Simulation summary

Task: estimate the DFT-PBEsol result for a 2D sheet of VAsI.
Answer: DOS within ~0.2 eV of EF 1.395 states/eV per atom, spin polarization near the Fermi level 99.75 % and largest on-site spin moment 1.153 Bohr magnetons

Q: What does DFT-PBEsol give for wurtzite InN (P63mc) (-1.2% biaxial strain in the (0001) plane)?
A: The lowest zone-center optical phonon frequency (negative if imaginary) is 70.59 1/cm.

Task: estimate the PET-OMAD-S (machine-learned potential) result for CSi3 (P-4m2) (at 6 GPa).
Answer: volume per atom 14 Å³ per atom

Experiment gives unstrained Si (phase not stated) a smallest direct gap of 3.4 eV (4 K).
Task: estimate the optB88-vdW result for monoclinic Si (C2/m, no. 12) (+3.6% [100] uniaxial strain).
Answer: calculated minimum vertical band gap 0.645 eV

Q: What does DFT-PBEsol give for monoclinic Pd₂GeSi (P2₁, no. 4) (biaxial ε∥ = -0.8%, (001) plane)?
A: The longest Ge–X distance (X = first-shell neighbor) is 3.363 angstrom and the (001) out-of-plane strain is 1.702 %.

Q: What does DFT-PBEsol give for trigonal Zr₅HfCN₅ (P3m1, no. 156) (+1.5% [11̄00] uniaxial strain)?
A: The calculated VBM–CBM gap is 0.0 eV.

Q: What does DFT (r2SCAN) give for tetragonal Ni₂AuSn (P4/mmm, no. 123)?
A: The DOS within ~0.4 eV of EF is 0.562 states/eV per atom.

Q: What does rev-vdW-DF2 give for Na6Cl5Br (Cmmm)?
A: The me* is 0.38 m_e.

Q: What does PBE+D3(BJ) give for trigonal VReS₃Se (P3m1, no. 156) (at the lattice parameters of WReS₃Se)?
A: The total magnetic moment per atom is 0.2 Bohr magnetons per atom.

Q: What does DFT-PBE give for tetragonal HfV₂H₄ (I4₁/a, no. 88) (biaxial ε∥ = -0.5%, (001) plane)?
A: The DOS within ~0.4 eV of EF is 0.488 states/eV per atom, the energy relative to the unstrained structure is 0.331 meV/atom and the ⟨σ∥⟩ (tension positive) is -1.154 GPa.

Q: What does HSE06@PBE give for orthorhombic SnSi₂O₆ (C222, no. 21)?
A: The calculated minimum vertical band gap is 5.150 eV.

Q: What does MACE-MPA-0+D3(BJ) (machine-learned potential) give for orthorhombic KBiS₂ (Cmmm, no. 65) (P2/m ordering, 67% unlike pairs)?
A: The ΔE vs. R3̄m order is 228.1 meV/atom.

Q: What does r²SCAN+rVV10 give for PtCo7Ge7Si (Cm) (-2% biaxial strain in the (010) plane)?
A: The volume per atom is 13 Å³ per atom.

Q: What does DFT-PBEsol give for Cs2SnGeBr3Cl3 (Pmmm) (+3% biaxial strain in the (001) plane)?
A: The longest Cl–X distance (X = first-shell neighbor) is 2.821 angstrom and the (001) out-of-plane strain is -0.968 %.

Q: What does DFT-PBE give for PbC (P-6m2)?
A: The calculated VBM–CBM gap is 0.0 eV.

Experiment gives HgS (P3121) a density of 8.09 g/cm³ (vermilion).
Q: What does DFT (r2SCAN) give for NaCl-type HgS?
A: The mass density is 9.144 g cm⁻³, the average nearest-neighbor distance is 2.764 angstrom, the lattice parameter a is 5.529 angstrom and the shortest interatomic distance involving Hg is 2.764 angstrom.